DFT results

## gas-phase dissociation ZnH(OtBu)⁻ → Zn(OtBu)⁻ + H
ωB97M-V//ωB97X-D3(BJ) results
remark: not checked against measurements; the ion is at best metastable
dissociation energy at 0 K: 1.66 eV

## removal of one neutral oxygen atom from a free, rearranged As(O)H⁺ ion to leave AsH⁺
ωB97M-V//ωB97X-D3(BJ) results
remark: not checked against measurements
dissociation energy at 0 K: 5.95 eV

## IrCl(CO)2 + CO⁺ product channel in the gas-phase dissociation of IrCl(CO)3⁺
ωB97M-V//ωB97X-D3(BJ) results
remark: not checked against measurements
dissociation energy at 0 K: 6.78 eV

## gas-phase dissociation Ti(NH2)2(NMe2)⁺ → Ti(NH2)(NMe2)⁺ + NH2
ωB97M-V//ωB97X-D3(BJ) results
remark: not checked against measurements
dissociation energy at 0 K: 3.92 eV

## gas-phase elimination of atomic chlorine from InCl2(OCH2CF3)⁺ yielding InCl(OCH2CF3)⁺
ωB97M-V//ωB97X-D3(BJ) results
remark: not checked against measurements
dissociation energy at 0 K: 1.58 eV

## gas-phase dissociation iPr⁻ → C3H6 + H⁻, parent molecule: isopropyl radical
ωB97M-V//ωB97X-D3(BJ) results
remark: not checked against measurements; more diffuse functions might bind the anion more; the ion is at best metastable
dissociation energy at 0 K: 0.49 eV

## gas-phase reaction CrO2Cl⁻ → CrOCl⁻ + O
ωB97M-V//ωB97X-D3(BJ) results
remark: not checked against measurements; unsure, as CCSD(T) disagrees; the double hybrid and the other functionals disagree
dissociation energy at 0 K: 5.85 eV

## the gas-phase dissociation BMe2(OCH2CF3)⁺ → BMe(OCH2CF3)⁺ + CH3
ωB97M-V//ωB97X-D3(BJ) results
remark: not checked against measurements
dissociation energy at 0 K: 0.56 eV

## gas-phase dissociation BMe2(NHtBu)⁺ → BMe2 + NHtBu⁺ (rearranged)
ωB97M-V//ωB97X-D3(BJ) results
remark: not checked against measurements
dissociation energy at 0 K: 1.88 eV

## the gas-phase dissociation CBr⁺ → C⁺ + Br
ωB97M-V//ωB97X-D3(BJ) results
remark: not checked against measurements
dissociation energy at 0 K: 5.94 eV

## gas-phase dissociation Hf(NMe2)2(NEtMe)⁻ → Hf(NMe2)2 + NEtMe⁻
ωB97M-V//ωB97X-D3(BJ) results
remark: not checked against measurements; more diffuse functions might bind the anion more
dissociation energy at 0 K: 3.17 eV

## gas-phase dissociation guan⁻ → (CH3)2NCNCH(CH3)2 + NiPr⁻, parent molecule: the neutral radical of the N,N'-diisopropyl-2-dimethylamidoguanidinato ligand
ωB97M-V//ωB97X-D3(BJ) results
remark: not checked against measurements
dissociation energy at 0 K: 5.08 eV

## dissociation of CHI3⁻ into CHI2 and I⁻ in the gas phase
ωB97M-V//ωB97X-D3(BJ) results
remark: not checked against measurements
dissociation energy at 0 K: 0.41 eV

## gas-phase dissociation Co(CO)2(NO)(CNMe)⁻ → Co(CO)2(CNMe) + NO⁻, CNMe: methyl isocyanide
ωB97M-V//ωB97X-D3(BJ) results
remark: not checked against measurements; spin-contaminated
dissociation energy at 0 K: 1.97 eV

## the gas-phase dissociation SOBr2⁻ → SOBr⁻ + Br
ωB97M-V//ωB97X-D3(BJ) results
remark: not checked against measurements; a ground state's spin is unsure
dissociation energy at 0 K: 2.15 eV

## the gas-phase dissociation TaCl3(OiPr)⁻ → TaCl2(OiPr)⁻ + Cl
ωB97M-V//ωB97X-D3(BJ) results
remark: not checked against measurements; spin-contaminated
dissociation energy at 0 K: 5.10 eV